With N12, we obtain for the ordered Hg0.6Zn0.4Te(11-20) surface (R3m) (6.7 Å film) an EA of 3.7 eV. With HSE06, we obtain for the K2O4PTl(100) surface (Imm2) (11.3 Å film) an EA of 1.0 eV.